Simulation summary

Within LAK, CdTiSb2 in R3m (remark: doubtful: it includes the strain energy of another functional's geometry) is found to have a formation energy of 0.23 eV per atom.
Within PBE, Pb2HfNbO6 in Pmm2, no. 25 (remark: doubtful: it includes the strain energy of another functional's geometry) is found to have a formation energy of -2.27 eV per atom.